Calculated properties

CaMnRhGe2 (I-4m2) by r²SCAN => E_f -0.7 eV/atom